DFT results

Calculations on thermal atomic layer deposition of Ni2Si by sequential exposure to Ni(CO)4, SiHCl3 and H2 on the Ni-terminated (100) surface of δ-Ni2Si (lattice parameters b < a < c) (doses: 10 Pa for 2 s then 100 Pa for 10 s then 100 Pa for 10 s, with 5 s purges) with a mean-field microkinetic model on optB88-vdW//rev-vdW-DF2 (worse than guessing on published processes) (remark: this model missed its lab check; growth from the precursor alone may be false; the model has no sink for the precursor's carbon, so any that stays limits growth; unlimited, CVD-like growth from an endless supply of gas, off the film's composition, with solid C favoured) yield a net Ni growth per cycle (100 °C) of 6400 atoms/nm², a net Si growth per cycle (100 °C) of 0.033 atoms/nm², a net Ni growth per cycle (200 °C) of 150000 atoms/nm², a net Si growth per cycle (200 °C) of 1.2 atoms/nm², a net Ni growth per cycle (300 °C) of 170000 atoms/nm² and a net Si growth per cycle (300 °C) of 7.0 atoms/nm².
Calculations on thermal AB-cycle ALD of NiSi2 (A = NiCl2, B = SiH2Cl2) on Si-terminated NiSi2(111) (doses: 10 Pa for 2 s then 100 Pa for 10 s, with 5 s purges) with a mean-field microkinetic model on rev-vdW-DF2 (worse than guessing on published processes) (remark: this model missed its lab check; growth from the precursor alone may be false; some by-products' volatility is assumed; whether it grows is reversed if a metal atom can join or leave the film with one halogen; saturation is unsure, as dense layers rebuild the surface; no growth of NiSi2; that may be false, as this functional puts deposition too far uphill; not yet steady; growth may be false, as a reactant would probably just condense) yield a net Ni growth per cycle (100 °C) of 0.051 atoms/nm² and a net Si growth per cycle (100 °C) of 0.026 atoms/nm².
Calculations on thermally activated (plasma-free) ALD of NiSi on NiSi(111) exposing both Ni and Si, half-cycles in the order Ni(CH2CHCH2)2, SiH3Cl (doses: 10 Pa for 2 s then 100 Pa for 10 s, with 5 s purges) with a mean-field microkinetic model on optB88-vdW//rev-vdW-DF2 (worse than guessing on published processes) (remark: this model missed its lab check; growth from the precursor alone may be false; the model has no sink for the precursor's carbon, so any that stays limits growth; no growth of NiSi, with solid C favoured; that may be false, as this functional puts deposition too far uphill) yield a net Ni growth per cycle (100 °C) of 0.00 atoms/nm² and a net Si growth per cycle (100 °C) of 0.00 atoms/nm².